Ag2Sn2Te3 in P2_1/c, monoclinic by r²SCAN+rVV10 → average volume per atom 28.9 Å³/atom
Bi2CoO5 in P1, triclinic by r²SCAN+U+rVV10 → average volume per atom 13.1 Å³/atom
Ba2SmMgN3 in C2/m, monoclinic by r²SCAN+rVV10 → average volume per atom 21.0 Å³/atom
AlTa3N6 in P2_1/c, monoclinic by DFT (r2SCAN) → average volume per atom 12.8 Å³/atom
ZnAlN in Cc, monoclinic by DFT (r2SCAN) → average volume per atom 12.3 Å³/atom
Sn2SiO6 in P2_12_12, orthorhombic by r²SCAN+rVV10 → average volume per atom 10.4 Å³/atom
FeSc2TaS6 in P-31m by HSE06+D3 → average volume per atom 19.1 Å³/atom
PbHg2Se2 in C2/m, monoclinic by r²SCAN+rVV10 → average volume per atom 28.1 Å³/atom